First-principles data

WV<sub>3</sub>Se<sub>4</sub>Te<sub>4</sub> [P3m1] | DFT-LDA (remark: doubtful: it includes the strain energy of another functional's geometry) | formation energy: -0.41 eV/atom
Cs<sub>4</sub>PdNiBi<sub>4</sub> [C2/m] | PET-OMat-S (machine-learned potential) | volume: 42.5 A^3/atom
B3PAsSb [P3m1] | PET-OMat-S (machine-learned potential) | formation energy: 0.10 eV/atom
cubic perovskite calcium titanium oxide | HSEsol | calculated E<sub>g</sub>: 3.29 eV; vs lab value: CaTiO3 (orthorhombic, Pnma): band gap 3.6 eV
Zr<sub>4</sub>CSb<sub>4</sub> [I4/mmm] | PET-OMAD-S (machine-learned potential) | C<sub>11</sub>: 88.03 GPa | C<sub>12</sub>: 43.93 GPa | C<sub>13</sub>: 58.61 GPa | C<sub>33</sub>: 125.0 GPa | C<sub>44</sub>: -3.01 GPa
B2 TiFe | DFT (PBE) (remark: without LO-TO splitting) | highest optical phonon frequency at Γ: 243 1/cm
Mg2LaNbO6 [Fm-3m] | DFT (PBE) (remark: doubtful: the gap is so narrow that the bands may be inverted) | average electron effective mass: 0.20 m₀
ordered Cd<sub>0.5</sub>Zn<sub>0.5</sub>Se<sub>0.5</sub>Te<sub>0.5</sub> [R3m], under biaxial strain of +2.4% in the (10-10) plane | MACE-MPA-0 (machine-learned potential) | energy difference ΔE with respect to the unstrained lattice: 7.093 meV per atom | avg. in-plane stress (+ = tension): 1.552 GPa
SrZrPt<sub>2</sub>Ga<sub>2</sub> [Imm2], 0.5 GPa | DFT (PBE) | cell parameter a: 4.122 Å | lattice parameter b: 8.286 Å | c-axis lattice parameter: 7.249 Å | ρ<sub>calc</sub>: 9.502 g/cm3 | mean NN distance: 2.703 Å
layered perovskite Sr2MoO4 [I4/mmm] | DFT (PBEsol) | volume: 13.8 A^3/atom
L12 Fe<sub>3</sub>Ga | LAK | net magnetic moment μ: 1.87 μB per atom
Ti<sub>2</sub>PSn [P6<sub>3</sub>/mmc], in the Ti<sub>2</sub>BSn lattice | DFT (PBEsol) | mean NN distance: 2.433 Å | ⟨d<sub>NN</sub>⟩ (P site, 6-fold coordination): 2.312 Å